Relaxed structures from a DFT study of N on Si's site at the Si core of the basal 30° Shockley partial in SiC (P63mc)

They can include metastable forms and reference structures, such as a clean host or a free molecule. Learned potentials proposed many of the starting structures, and made any amorphous part.

The defect in the perfect supercell (C448NSi447, net moment 1 μB), relaxed in r2SCAN:
896
Lattice="18.6574 -20.1532 -1.5388 18.6574 20.1532 1.5388 0 0 12.3107" pbc="T T T"
Si 17.778 -17.662 -0.008
C 17.774 -15.76 -0.006
Si 15.996 -15.126 -0.003
Si 21.322 -15.125 -0.006
C 15.994 -13.235 -0.003
C 21.323 -13.235 -0.004
Si 14.217 -12.601 -0.002
Si 19.546 -12.603 -0.003
Si 24.877 -12.598 -0.002
C 14.216 -10.705 -0.002
C 19.546 -10.707 -0.002
C 24.877 -10.703 -0.001
Si 10.66 -10.077 -0.001
Si 15.992 -10.082 -0.002
Si 21.322 -10.081 -0.002
Si 26.654 -10.078 0.001
C 10.659 -8.188 -0.001
C 15.991 -8.192 -0.002
C 21.322 -8.192 0
C 26.654 -8.189 0.003
Si 7.102 -7.552 0
Si 12.436 -7.559 -0.002
Si 17.768 -7.561 -0.001
Si 23.099 -7.559 0.001
Si 28.431 -7.558 0.005
C 7.096 -5.657 -0.002
C 12.435 -5.663 -0.002
C 17.768 -5.665 -0.001
C 23.099 -5.664 0.002
C 28.431 -5.663 0.007
Si 5.318 -5.028 -0.006
Si 10.657 -5.039 -0.003
Si 15.991 -5.041 -0.001
Si 21.322 -5.041 0.001
Si 26.654 -5.039 0.005
Si 31.988 -5.038 0.012
C 15.991 -3.152 -0.001
C 21.322 -3.152 0.001
C 26.654 -3.151 0.004
C 31.992 -3.15 0.013
C 5.319 -3.143 -0.011
C 10.657 -3.15 -0.004
Si 3.547 -2.497 -0.043
Si 8.879 -2.518 -0.006
Si 14.214 -2.52 -0.002
Si 19.545 -2.52 0
Si 24.877 -2.52 0.003
Si 30.213 -2.52 0.008
C 3.576 -0.614 -0.037
C 8.885 -0.623 -0.007
C 14.215 -0.625 -0.003
C 19.546 -0.625 0
C 24.878 -0.625 0.002
C 30.211 -0.625 0.004
C 35.549 -0.616 0.006
Si 15.992 -0.001 -0.001
Si 21.323 -0.001 0.001
Si 26.655 -0.001 0.003
Si 31.988 -0.002 0.005
C 0.942 -0.831 1.447
C 18.676 -18.339 1.504
Si 20.435 -17.661 1.524
C 20.435 -15.759 1.529
C 15.105 -15.746 1.535
Si 18.661 -15.13 1.53
C 13.328 -13.23 1.537
C 18.659 -13.238 1.534
C 23.988 -13.231 1.535
Si 16.882 -12.604 1.536
Si 22.211 -12.601 1.535
C 11.549 -10.702 1.538
C 16.881 -10.707 1.537
C 22.211 -10.705 1.537
Si 13.327 -10.08 1.537
Si 18.657 -10.082 1.537
Si 23.988 -10.079 1.538
C 7.991 -8.184 1.538
C 13.325 -8.191 1.537
C 18.657 -8.193 1.537
C 23.988 -8.19 1.54
C 29.319 -8.188 1.544
Si 9.769 -7.556 1.537
Si 15.102 -7.56 1.537
Si 20.434 -7.56 1.538
Si 25.765 -7.558 1.542
C 9.765 -5.66 1.536
C 15.101 -5.665 1.537
C 20.434 -5.665 1.539
C 25.765 -5.664 1.543
C 31.097 -5.662 1.549
Si 7.987 -5.034 1.534
Si 13.324 -5.04 1.537
Si 18.657 -5.041 1.538
Si 23.988 -5.04 1.541
Si 29.32 -5.039 1.546
C 13.324 -3.151 1.536
C 18.657 -3.152 1.539
C 23.988 -3.151 1.541
C 29.321 -3.151 1.545
C 7.983 -3.146 1.532
Si 6.203 -2.513 1.526
Si 11.547 -2.519 1.535
Si 16.88 -2.521 1.538
Si 22.211 -2.52 1.54
Si 27.544 -2.52 1.543
C 6.217 -0.621 1.527
C 11.55 -0.624 1.534
C 16.881 -0.625 1.538
C 22.212 -0.625 1.54
C 27.544 -0.625 1.542
C 32.877 -0.626 1.543
Si 2.683 -0.035 1.502
Si 7.996 0.001 1.531
Si 13.327 -0.001 1.536
Si 18.658 -0.001 1.539
Si 23.989 -0.001 1.541
Si 29.321 -0.002 1.542
Si 34.655 -0.004 1.544
C 2.659 1.859 1.521
C 7.997 1.889 1.532
C 13.327 1.888 1.537
C 18.658 1.888 1.54
C 23.989 1.889 1.54
C 29.32 1.887 1.541
C 34.653 1.881 1.537
Si 4.441 2.507 1.528
Si 9.774 2.52 1.535
Si 15.104 2.519 1.539
Si 20.435 2.52 1.54
Si 25.766 2.52 1.541
Si 31.097 2.517 1.54
C 4.44 4.404 1.532
C 9.774 4.414 1.537
C 15.104 4.414 1.54
C 20.435 4.415 1.541
C 25.765 4.415 1.54
C 31.096 4.412 1.538
Si 7.997 5.038 1.536
Si 13.328 5.039 1.539
Si 18.658 5.039 1.541
Si 23.988 5.04 1.54
Si 29.319 5.037 1.539
C 7.997 6.926 1.538
C 13.328 6.928 1.541
C 18.658 6.928 1.542
C 23.988 6.929 1.54
C 29.319 6.926 1.539
Si 11.551 7.559 1.54
Si 16.881 7.56 1.543
Si 22.211 7.561 1.542
Si 27.541 7.559 1.539
C 11.551 9.453 1.542
C 16.882 9.456 1.546
C 22.209 9.457 1.543
C 27.54 9.454 1.539
Si 13.329 10.078 1.544
Si 18.657 10.081 1.546
Si 23.984 10.085 1.542
C 13.329 11.967 1.547
C 23.98 11.978 1.543
Si 20.433 12.601 1.543
C 20.438 14.495 1.534
Si 32.881 -2.52 1.551
C 18.659 11.97 1.552
Si 15.106 12.601 1.55
C 15.108 14.494 1.555
Si 18.694 15.163 1.596
C 18.82 17.113 1.65
Si 16.943 17.658 1.606
N 19.712 17.744 2.795
C 5.273 -3.139 3.044
Si 3.472 -2.494 3.049
C 21.153 17.113 2.988
Si 17.78 -17.671 3.055
C 17.776 -15.765 3.063
Si 15.997 -15.128 3.072
Si 21.322 -15.125 3.069
C 15.995 -13.237 3.075
C 21.322 -13.234 3.072
Si 14.217 -12.601 3.076
Si 19.546 -12.603 3.073
Si 24.877 -12.598 3.074
C 14.216 -10.705 3.076
C 19.546 -10.707 3.075
C 24.877 -10.703 3.076
Si 10.66 -10.077 3.076
Si 15.992 -10.082 3.075
Si 21.322 -10.081 3.075
Si 26.654 -10.078 3.079
C 10.658 -8.188 3.075
C 15.991 -8.192 3.076
C 21.322 -8.192 3.077
C 26.654 -8.189 3.081
Si 12.436 -7.559 3.075
Si 17.768 -7.561 3.076
Si 23.099 -7.559 3.079
Si 28.431 -7.558 3.083
Si 7.099 -7.55 3.074
C 7.09 -5.653 3.07
C 12.434 -5.663 3.075
C 17.768 -5.665 3.077
C 23.1 -5.664 3.08
C 28.431 -5.663 3.085
Si 5.307 -5.025 3.069
Si 10.656 -5.038 3.074
Si 15.991 -5.041 3.076
Si 21.322 -5.041 3.079
Si 26.654 -5.039 3.082
Si 31.986 -5.039 3.089
C 15.991 -3.152 3.076
C 21.323 -3.152 3.079
C 26.655 -3.151 3.082
C 31.985 -3.151 3.088
C 10.655 -3.15 3.072
Si 8.876 -2.518 3.069
Si 14.214 -2.52 3.075
Si 19.546 -2.52 3.078
Si 24.878 -2.52 3.08
Si 30.209 -2.52 3.084
C 3.547 -0.615 3.064
C 8.883 -0.624 3.07
C 14.215 -0.625 3.075
C 19.546 -0.625 3.078
C 24.878 -0.625 3.08
C 30.209 -0.625 3.081
C 35.534 -0.647 3.077
Si 5.328 -0.001 3.066
Si 10.661 -0.001 3.072
Si 15.992 -0.001 3.076
Si 21.323 -0.001 3.079
Si 26.655 -0.001 3.08
Si 31.987 -0.004 3.082
C 5.33 1.886 3.068
C 10.662 1.888 3.074
C 15.993 1.888 3.078
C 21.323 1.888 3.079
C 26.654 1.888 3.08
C 31.986 1.885 3.078
Si 7.108 2.519 3.071
Si 12.439 2.519 3.076
Si 17.77 2.519 3.079
Si 23.1 2.52 3.079
Si 28.431 2.519 3.079
Si 33.764 2.512 3.075
C 7.108 4.413 3.073
C 12.439 4.414 3.078
C 17.77 4.414 3.08
C 23.1 4.415 3.079
C 28.43 4.414 3.078
Si 5.33 5.033 3.072
Si 10.662 5.038 3.076
Si 15.993 5.039 3.079
Si 21.323 5.039 3.079
Si 26.654 5.039 3.079
Si 31.986 5.034 3.076
C 10.662 6.927 3.078
C 15.993 6.928 3.081
C 21.323 6.929 3.08
C 26.653 6.928 3.078
Si 8.885 7.557 3.077
Si 14.216 7.559 3.081
Si 19.546 7.56 3.082
Si 24.875 7.561 3.079
Si 30.208 7.556 3.077
C 8.885 9.452 3.079
C 14.216 9.454 3.083
C 19.545 9.455 3.084
C 24.874 9.457 3.079
Si 10.662 10.076 3.081
Si 15.993 10.08 3.085
Si 21.32 10.081 3.082
Si 26.651 10.08 3.078
C 15.994 11.969 3.088
C 21.315 11.971 3.082
Si 12.439 12.596 3.086
Si 17.771 12.604 3.089
Si 23.08 12.62 3.077
C 17.775 14.5 3.097
C 23.06 14.536 3.071
Si 15.997 15.117 3.094
Si 21.26 15.164 3.071
C 16.001 17.002 3.097
C 18.661 -18.276 4.606
Si 20.436 -17.639 4.606
C 15.107 -15.745 4.612
C 20.436 -15.745 4.609
Si 18.659 -15.128 4.606
C 13.328 -13.23 4.615
C 18.657 -13.237 4.61
C 23.988 -13.229 4.613
Si 16.881 -12.602 4.613
Si 22.211 -12.6 4.612
C 11.549 -10.702 4.615
C 16.88 -10.706 4.614
C 22.211 -10.705 4.614
Si 13.326 -10.08 4.614
Si 18.657 -10.082 4.614
Si 23.988 -10.079 4.615
C 7.99 -8.184 4.612
C 13.325 -8.19 4.614
C 18.657 -8.192 4.615
C 23.988 -8.19 4.617
C 29.319 -8.188 4.622
Si 9.768 -7.556 4.613
Si 15.102 -7.56 4.614
Si 20.434 -7.56 4.616
Si 25.765 -7.558 4.619
C 9.764 -5.661 4.611
C 15.101 -5.665 4.615
C 20.434 -5.665 4.617
C 25.766 -5.663 4.621
C 31.097 -5.663 4.628
Si 7.985 -5.036 4.608
Si 13.324 -5.04 4.614
Si 18.657 -5.041 4.616
Si 23.988 -5.04 4.619
Si 29.32 -5.039 4.625
C 13.324 -3.151 4.613
C 18.657 -3.152 4.616
C 23.989 -3.151 4.619
C 29.32 -3.15 4.624
C 7.976 -3.148 4.6
Si 6.191 -2.515 4.595
Si 11.546 -2.519 4.611
Si 16.88 -2.521 4.615
Si 22.212 -2.52 4.618
Si 27.544 -2.52 4.622
Si 32.863 -2.523 4.635
C 0.895 -0.647 4.614
C 6.215 -0.623 4.603
C 11.55 -0.625 4.611
C 16.881 -0.625 4.615
C 22.212 -0.625 4.618
C 27.543 -0.625 4.62
C 32.873 -0.628 4.621
Si 2.661 -0.003 4.607
Si 7.994 -0.001 4.607
Si 13.327 -0.001 4.613
Si 18.658 -0.001 4.617
Si 23.989 -0.001 4.619
Si 29.321 -0.002 4.62
Si 34.654 -0.013 4.616
C 2.666 1.883 4.607
C 7.996 1.888 4.61
C 13.327 1.888 4.615
C 18.658 1.888 4.617
C 23.989 1.888 4.618
C 29.32 1.887 4.618
C 34.654 1.876 4.611
Si 4.442 2.516 4.608
Si 9.773 2.519 4.612
Si 15.104 2.519 4.616
Si 20.435 2.52 4.618
Si 25.766 2.519 4.618
Si 31.098 2.517 4.617
C 4.443 4.41 4.611
C 9.773 4.414 4.614
C 15.104 4.414 4.618
C 20.435 4.415 4.618
C 25.765 4.415 4.618
C 31.097 4.412 4.616
Si 7.997 5.037 4.613
Si 13.328 5.038 4.617
Si 18.658 5.039 4.619
Si 23.988 5.039 4.618
Si 29.32 5.037 4.617
C 7.997 6.926 4.615
C 13.327 6.926 4.618
C 18.658 6.928 4.62
C 23.987 6.929 4.617
C 29.319 6.926 4.616
Si 11.55 7.558 4.618
Si 16.881 7.559 4.62
Si 22.21 7.561 4.619
Si 27.541 7.559 4.616
C 11.55 9.452 4.62
C 16.88 9.453 4.623
C 22.209 9.457 4.619
C 27.54 9.454 4.616
Si 13.327 10.077 4.622
Si 18.656 10.079 4.624
Si 23.983 10.085 4.615
C 13.327 11.965 4.625
C 18.654 11.967 4.628
C 23.978 11.978 4.611
Si 15.104 12.597 4.628
Si 20.427 12.605 4.62
C 15.105 14.491 4.631
C 20.42 14.501 4.618
Si 18.642 15.119 4.649
Si 16.87 17.615 4.647
Si 18.676 20.035 4.583
C 18.559 16.939 4.789
Si 17.771 -17.639 6.144
C 17.771 -15.745 6.148
Si 21.324 -15.118 6.148
Si 5.325 -5.037 6.149
Si 10.656 -5.039 6.15
C 10.654 -3.15 6.147
C 5.324 -3.148 6.142
Si 3.549 -2.518 6.14
Si 8.875 -2.519 6.143
C 3.555 -0.624 6.141
C 8.883 -0.624 6.145
Si 5.331 0 6.144
Si 10.661 -0.001 6.149
C 5.332 1.888 6.146
Si 7.109 2.519 6.149
Si 5.332 5.036 6.15
C 21.309 17.003 6.148
Si 15.994 -15.12 6.151
C 15.992 -13.231 6.152
C 21.323 -13.23 6.151
Si 14.216 -12.599 6.154
Si 19.545 -12.603 6.15
Si 24.877 -12.596 6.152
C 14.215 -10.704 6.154
C 19.545 -10.707 6.153
C 24.877 -10.702 6.154
Si 10.66 -10.077 6.154
Si 15.992 -10.081 6.153
Si 21.322 -10.081 6.153
Si 26.654 -10.078 6.156
C 10.658 -8.188 6.152
C 15.991 -8.192 6.153
C 21.322 -8.192 6.155
C 26.654 -8.189 6.159
Si 7.104 -7.555 6.153
Si 12.436 -7.559 6.153
Si 17.768 -7.561 6.154
Si 23.099 -7.559 6.156
Si 28.431 -7.557 6.161
C 7.103 -5.66 6.15
C 12.434 -5.663 6.152
C 17.767 -5.665 6.154
C 23.099 -5.664 6.157
C 28.432 -5.662 6.164
Si 15.99 -5.041 6.154
Si 21.322 -5.041 6.156
Si 26.655 -5.039 6.161
Si 31.983 -5.039 6.17
C 15.99 -3.152 6.154
C 21.323 -3.152 6.156
C 26.656 -3.15 6.161
C 31.978 -3.151 6.175
Si 14.213 -2.52 6.152
Si 19.546 -2.52 6.155
Si 24.878 -2.52 6.159
Si 30.206 -2.52 6.167
C 14.215 -0.625 6.152
C 19.546 -0.625 6.156
C 24.878 -0.625 6.158
C 30.208 -0.625 6.16
C 35.54 -0.631 6.157
Si 15.992 -0.001 6.154
Si 21.323 -0.001 6.156
Si 26.655 -0.001 6.159
Si 31.987 -0.003 6.159
C 10.662 1.888 6.151
C 15.993 1.888 6.155
C 21.323 1.888 6.157
C 26.655 1.888 6.157
C 31.987 1.886 6.156
Si 12.439 2.519 6.153
Si 17.77 2.519 6.156
Si 23.1 2.52 6.157
Si 28.432 2.519 6.157
Si 33.766 2.513 6.151
C 7.109 4.413 6.151
C 12.439 4.414 6.155
C 17.77 4.414 6.157
C 23.1 4.415 6.157
C 28.431 4.414 6.156
Si 10.662 5.038 6.154
Si 15.993 5.038 6.157
Si 21.323 5.039 6.157
Si 26.654 5.039 6.156
Si 31.987 5.034 6.154
C 10.662 6.926 6.156
C 15.992 6.927 6.159
C 21.323 6.928 6.157
C 26.653 6.928 6.155
Si 8.885 7.557 6.154
Si 14.215 7.557 6.158
Si 19.546 7.559 6.159
Si 24.875 7.561 6.155
Si 30.208 7.556 6.154
C 8.885 9.452 6.156
C 14.213 9.451 6.161
C 19.544 9.454 6.162
C 24.873 9.458 6.154
Si 10.662 10.076 6.159
Si 15.99 10.074 6.163
Si 21.32 10.08 6.158
Si 26.651 10.079 6.154
C 15.987 11.96 6.167
C 21.318 11.97 6.157
Si 12.439 12.596 6.164
Si 17.763 12.589 6.173
Si 23.094 12.602 6.155
C 17.756 14.47 6.187
C 23.091 14.496 6.152
Si 15.988 15.111 6.177
Si 21.313 15.118 6.153
C 15.967 16.997 6.188
Si 19.531 17.616 6.177
C 18.662 -18.265 7.683
Si 20.437 -17.633 7.681
C 15.106 -15.743 7.691
C 20.436 -15.74 7.686
Si 18.659 -15.122 7.688
C 13.327 -13.229 7.693
C 18.657 -13.233 7.691
C 23.989 -13.227 7.691
Si 16.881 -12.601 7.691
Si 22.211 -12.598 7.69
C 11.548 -10.701 7.693
C 16.88 -10.705 7.692
C 22.211 -10.704 7.692
Si 13.326 -10.079 7.692
Si 18.657 -10.082 7.692
Si 23.988 -10.079 7.694
C 7.993 -8.187 7.692
C 13.325 -8.19 7.692
C 18.657 -8.192 7.693
C 23.988 -8.19 7.695
C 29.32 -8.188 7.701
Si 9.77 -7.557 7.692
Si 15.102 -7.56 7.692
Si 20.434 -7.56 7.694
Si 25.765 -7.558 7.697
C 9.77 -5.663 7.69
C 15.101 -5.665 7.692
C 20.434 -5.665 7.695
C 25.765 -5.663 7.699
C 31.098 -5.662 7.71
Si 7.993 -5.038 7.688
Si 13.323 -5.04 7.691
Si 18.656 -5.041 7.694
Si 23.988 -5.04 7.697
Si 29.321 -5.039 7.705
C 13.323 -3.151 7.69
C 18.657 -3.152 7.694
C 23.989 -3.151 7.697
C 29.322 -3.15 7.707
C 7.995 -3.15 7.684
Si 6.221 -2.518 7.679
Si 11.546 -2.52 7.688
Si 16.879 -2.52 7.693
Si 22.212 -2.52 7.696
Si 27.544 -2.52 7.702
Si 32.876 -2.521 7.71
C 0.894 -0.626 7.683
C 6.223 -0.623 7.68
C 11.55 -0.625 7.688
C 16.881 -0.625 7.693
C 22.212 -0.625 7.695
C 27.544 -0.625 7.698
C 32.876 -0.626 7.699
Si 2.668 0 7.679
Si 7.998 0 7.684
Si 13.327 -0.001 7.691
Si 18.658 -0.001 7.694
Si 23.989 -0.001 7.696
Si 29.322 -0.002 7.699
Si 34.653 -0.005 7.695
C 2.668 1.888 7.683
C 7.998 1.889 7.687
C 13.327 1.888 7.692
C 18.658 1.888 7.695
C 23.989 1.889 7.696
C 29.321 1.887 7.697
C 34.653 1.884 7.691
Si 4.445 2.519 7.685
Si 9.775 2.52 7.69
Si 15.104 2.519 7.694
Si 20.435 2.52 7.696
Si 25.766 2.52 7.696
Si 31.099 2.517 7.695
C 4.444 4.413 7.688
C 9.774 4.414 7.692
C 15.104 4.414 7.696
C 20.435 4.415 7.696
C 25.765 4.415 7.695
C 31.098 4.412 7.693
Si 7.998 5.038 7.691
Si 13.328 5.038 7.695
Si 18.658 5.039 7.697
Si 23.988 5.04 7.695
Si 29.32 5.037 7.694
C 7.997 6.926 7.693
C 13.327 6.926 7.697
C 18.658 6.928 7.698
C 23.988 6.929 7.695
C 29.319 6.926 7.694
Si 11.55 7.558 7.696
Si 16.88 7.558 7.699
Si 22.21 7.56 7.696
Si 27.541 7.559 7.694
C 11.55 9.452 7.698
C 16.88 9.452 7.701
C 22.209 9.456 7.697
C 27.54 9.454 7.693
Si 13.326 10.076 7.7
Si 18.657 10.076 7.703
Si 23.985 10.079 7.694
C 13.325 11.964 7.703
C 18.656 11.961 7.709
C 23.985 11.968 7.693
Si 15.102 12.595 7.707
Si 20.431 12.598 7.698
C 15.1 14.488 7.715
C 20.43 14.491 7.696
Si 18.65 15.111 7.712
C 18.652 16.997 7.734
Si 16.878 17.626 7.712
Si 18.659 20.142 7.683
Si 17.775 -17.648 9.228
C 17.773 -15.751 9.23
Si 15.995 -15.123 9.231
Si 21.324 -15.119 9.226
C 15.993 -13.233 9.231
C 21.323 -13.231 9.229
Si 14.216 -12.599 9.231
Si 19.546 -12.601 9.23
Si 24.877 -12.597 9.231
C 14.215 -10.704 9.231
C 19.545 -10.706 9.231
C 24.877 -10.702 9.233
Si 10.66 -10.077 9.232
Si 15.992 -10.081 9.231
Si 21.322 -10.081 9.232
Si 26.654 -10.078 9.234
C 10.659 -8.188 9.231
C 15.991 -8.192 9.231
C 21.322 -8.192 9.233
C 26.654 -8.189 9.236
Si 7.105 -7.556 9.231
Si 12.436 -7.559 9.231
Si 17.768 -7.561 9.232
Si 23.099 -7.559 9.234
Si 28.431 -7.557 9.239
C 7.106 -5.661 9.228
C 12.435 -5.664 9.231
C 17.767 -5.665 9.232
C 23.099 -5.664 9.235
C 28.431 -5.663 9.242
Si 5.331 -5.036 9.225
Si 10.658 -5.04 9.23
Si 15.99 -5.041 9.232
Si 21.322 -5.041 9.234
Si 26.654 -5.039 9.239
Si 31.991 -5.038 9.25
C 10.659 -3.151 9.228
C 15.99 -3.152 9.231
C 21.323 -3.152 9.234
C 26.654 -3.151 9.239
C 5.337 -3.148 9.218
Si 3.565 -2.515 9.208
Si 8.883 -2.519 9.225
Si 14.213 -2.52 9.23
Si 19.545 -2.52 9.233
Si 24.877 -2.52 9.236
Si 30.217 -2.52 9.246
C 3.563 -0.621 9.213
C 8.887 -0.624 9.223
C 14.215 -0.625 9.23
C 19.546 -0.625 9.233
C 24.878 -0.624 9.235
C 30.212 -0.625 9.239
C 35.545 -0.623 9.235
Si 0.006 0.003 9.214
Si 5.338 0.002 9.218
Si 10.663 -0.001 9.227
Si 15.992 -0.001 9.232
Si 21.323 -0.001 9.234
Si 26.655 -0.001 9.236
Si 31.989 -0.003 9.238
C 5.335 1.89 9.223
C 10.663 1.888 9.229
C 15.992 1.888 9.233
C 21.323 1.888 9.234
C 26.655 1.888 9.235
C 31.988 1.886 9.235
Si 7.111 2.521 9.226
Si 12.44 2.519 9.231
Si 17.77 2.519 9.234
Si 23.1 2.52 9.235
Si 28.432 2.519 9.235
Si 33.765 2.515 9.231
C 7.11 4.415 9.229
C 12.439 4.414 9.233
C 17.77 4.414 9.235
C 23.1 4.416 9.234
C 28.431 4.414 9.233
Si 5.333 5.038 9.227
Si 10.663 5.038 9.232
Si 15.993 5.039 9.235
Si 21.323 5.039 9.235
Si 26.654 5.039 9.234
Si 31.986 5.035 9.232
C 10.662 6.927 9.234
C 15.993 6.927 9.237
C 21.323 6.929 9.236
C 26.653 6.928 9.233
Si 8.885 7.558 9.232
Si 14.216 7.558 9.236
Si 19.546 7.56 9.238
Si 24.876 7.56 9.234
Si 30.207 7.557 9.232
C 8.885 9.452 9.234
C 14.216 9.453 9.239
C 19.545 9.455 9.242
C 24.875 9.455 9.233
Si 10.662 10.077 9.237
Si 15.992 10.078 9.241
Si 21.321 10.079 9.237
Si 26.652 10.078 9.232
C 15.992 11.966 9.245
C 21.321 11.967 9.237
Si 12.44 12.597 9.243
Si 17.768 12.598 9.247
Si 23.097 12.598 9.232
C 23.098 14.493 9.229
Si 21.322 15.116 9.229
C 21.326 17.005 9.222
Si 19.549 17.634 9.246
C 32.001 -3.149 9.256
C 17.769 14.491 9.258
Si 15.993 15.115 9.252
C 15.995 17.003 9.258
C 0.907 -0.615 10.737
Si 2.678 0.011 10.746
C 18.673 -18.295 10.769
Si 20.439 -17.644 10.759
C 15.105 -15.745 10.769
C 20.437 -15.749 10.764
Si 18.66 -15.126 10.768
C 13.327 -13.23 10.771
C 18.658 -13.235 10.769
C 23.988 -13.23 10.77
Si 16.882 -12.602 10.769
Si 22.211 -12.6 10.769
C 11.549 -10.702 10.771
C 16.88 -10.706 10.77
C 22.211 -10.705 10.77
Si 13.326 -10.08 10.771
Si 18.657 -10.082 10.77
Si 23.988 -10.079 10.771
C 7.992 -8.185 10.772
C 13.325 -8.191 10.77
C 18.657 -8.192 10.771
C 23.988 -8.19 10.773
C 29.32 -8.188 10.778
Si 9.77 -7.557 10.77
Si 15.102 -7.56 10.77
Si 20.434 -7.56 10.771
Si 25.765 -7.558 10.775
C 9.768 -5.662 10.769
C 15.101 -5.665 10.77
C 20.433 -5.665 10.772
C 25.765 -5.664 10.776
C 31.098 -5.662 10.784
Si 7.991 -5.038 10.768
Si 13.324 -5.04 10.77
Si 18.656 -5.041 10.771
Si 23.988 -5.04 10.774
Si 29.321 -5.039 10.78
C 13.324 -3.151 10.769
C 18.656 -3.152 10.771
C 23.988 -3.151 10.775
C 29.322 -3.151 10.781
C 7.993 -3.149 10.765
Si 6.218 -2.515 10.759
Si 11.547 -2.52 10.768
Si 16.879 -2.521 10.771
Si 22.211 -2.52 10.773
Si 27.544 -2.52 10.777
Si 32.899 -2.517 10.798
C 6.228 -0.622 10.756
C 11.55 -0.625 10.767
C 16.88 -0.625 10.771
C 22.212 -0.625 10.773
C 27.544 -0.625 10.775
C 32.881 -0.625 10.779
Si 8.002 0.001 10.762
Si 13.327 -0.001 10.769
Si 18.658 -0.001 10.772
Si 23.989 -0.001 10.774
Si 29.322 -0.001 10.776
Si 34.656 -0.003 10.775
C 2.672 1.894 10.756
C 7.999 1.889 10.765
C 13.328 1.888 10.77
C 18.658 1.888 10.773
C 23.989 1.889 10.774
C 29.321 1.888 10.774
C 34.654 1.884 10.771
Si 4.448 2.522 10.761
Si 9.775 2.52 10.768
Si 15.104 2.519 10.772
Si 20.435 2.52 10.773
Si 25.766 2.52 10.774
Si 31.098 2.517 10.773
C 4.445 4.415 10.765
C 9.775 4.415 10.77
C 15.104 4.414 10.774
C 20.435 4.415 10.774
C 25.765 4.415 10.773
C 31.097 4.412 10.771
Si 7.998 5.039 10.769
Si 13.328 5.039 10.773
Si 18.658 5.039 10.774
Si 23.988 5.04 10.773
Si 29.32 5.037 10.772
C 7.997 6.927 10.771
C 13.328 6.928 10.775
C 18.658 6.928 10.776
C 23.988 6.929 10.774
C 29.319 6.926 10.772
Si 11.551 7.559 10.773
Si 16.881 7.56 10.776
Si 22.211 7.56 10.774
Si 27.541 7.559 10.772
C 11.552 9.453 10.775
C 16.881 9.456 10.779
C 22.21 9.455 10.775
C 27.54 9.454 10.772
Si 13.329 10.079 10.777
Si 18.657 10.083 10.782
Si 23.986 10.079 10.773
C 13.33 11.967 10.781
C 18.657 11.976 10.788
C 23.986 11.968 10.772
Si 15.108 12.601 10.786
Si 20.434 12.601 10.775
C 15.113 14.497 10.796
C 20.437 14.495 10.772
Si 18.664 15.123 10.79
C 18.667 17.008 10.795
Si 16.894 17.637 10.792
Si 5.344 0.005 12.291
Si 10.662 0 12.306
C 5.336 1.89 12.299
C 10.662 1.888 12.307
C 15.993 1.888 12.311
C 21.323 1.888 12.312
C 26.654 1.888 12.313
C 31.987 1.886 12.312
Si 7.112 2.521 12.304
Si 12.44 2.519 12.309
Si 17.77 2.519 12.312
Si 23.1 2.52 12.312
Si 28.431 2.519 12.312
Si 33.764 2.514 12.31
C 7.109 4.415 12.307
C 12.439 4.414 12.311
C 17.77 4.415 12.313
C 23.1 4.415 12.312
C 28.431 4.414 12.311
Si 5.331 5.035 12.306
Si 10.663 5.039 12.31
Si 15.993 5.039 12.313
Si 21.323 5.04 12.313
Si 26.654 5.039 12.312
Si 31.985 5.035 12.31
C 10.662 6.927 12.311
C 15.993 6.928 12.314
C 21.323 6.929 12.313
C 26.653 6.928 12.311
Si 8.886 7.558 12.31
Si 14.217 7.56 12.314
Si 19.546 7.56 12.315
Si 24.875 7.561 12.313
Si 30.207 7.556 12.31
C 8.885 9.452 12.312
C 14.219 9.457 12.316
C 19.546 9.456 12.318
C 24.874 9.458 12.314
Si 10.662 10.077 12.314
Si 15.996 10.084 12.318
Si 21.322 10.08 12.315
Si 26.651 10.079 12.311
C 16 11.977 12.323
C 21.322 11.97 12.315
Si 12.44 12.597 12.32
Si 17.778 12.618 12.334
Si 23.097 12.601 12.309
C 23.099 14.495 12.304
Si 16.007 15.126 12.338
Si 21.327 15.121 12.303
C 21.341 17.008 12.279
Si 19.584 17.656 12.304
C 17.791 14.534 12.352
C 16.044 17.013 12.357
Si 18.678 20.117 13.817
